Formula	Space group	Method	Remark	Highest optical phonon frequency at Γ [1/cm]
Sc₂Y₄C₃	C2/m	PBEsol	without LO-TO splitting	486